With r2SCAN+rVV10, we obtain for a vacuum-separated HfO2 (100) slab containing 6 cation planes and constructed from the antipolar orthorhombic structure (space group Pbca) (indexed on a 10.0 × 5.2 × 5.0 Å cell, with 1 × (O replaced by 2 Cl) on each face per 26 Å² cell) (remark: not checked against measurements) a mean surface M–(μ_2-Cl) bond distance of 2.60 angstrom, an avg. Bader charge of surface Cl (CN = 2) of -0.63 e, a mean surface M–(μ_2-O) bond distance of 1.91 angstrom, an avg. Bader charge of surface O (CN = 2) of -1.15 e, a mean surface M–(μ_4-O) bond distance of 2.17 angstrom and an avg. Bader charge of surface O (CN = 4) of -1.35 e.